Compound  Symmetry  System  Method  Nearest-neighbour O–Ge distance, charge state 0 [angstrom]  Oxygen displacement from the lattice site in the 0 charge state [angstrom]  Nearest-neighbour O–Ge distance, charge state -2 [angstrom]  Oxygen displacement from the lattice site in the -2 charge state [angstrom]
triclinic Ge4SeS3  P-1  sulfur-site oxygen, chemically ordered alloy, 2i site, 3 Ge neighbors, mean bond length 2.43 Å  DD-RSH-CAM  1.98  0.52  1.82  0.70